Calculated properties

[r²SCAN+rVV10 shifted to the HSE06 gap] Se4TeTi (space group C2/m): theoretical absorption onset relative to the band gap = 0.34 eV, direct absorption onset at α = 10 μm⁻¹ = 1.04 eV, maximum theoretical PV efficiency for a 0.5-micrometer-thick absorber (direct absorption only) = 7.8 %